Fm3̄m ZrN(100) contact on I4/mmm BaO₂(001) by r²SCAN+rVV10 with HSE06 band edges (remark: this method failed a lab check: a barrier's change between two metals on one substrate) → electron barrier 1.71 eV, hole barrier 2.15 eV
VSe₂–1L-α-In₂Se₃ (octahedral In down) interface by r²SCAN+rVV10 with HSE06 band edges (remark: this method failed a lab check: a barrier's change between two contacts, against spectra) → electron barrier 0.00936 eV, hole barrier 1.53 eV